interstitial H at the (211) twin boundary in θ-CuAl2, 1.36 solute atoms per nm²
functional: DFT-r2SCAN
remark: may include another fault beside the boundary
shortest hydrogen-aluminum distance: 1.79 Å
additional expansion perpendicular to the boundary plane vs. the clean boundary: 0.02 Å